## (11-20) wurtzite HgSe surface in P6_3mc, 4.3 Å thick film
PBEsol results
IP: 5.46 eV
observed: HgSe (F-43m): ionisation energy 5.8 eV (photoelectric threshold)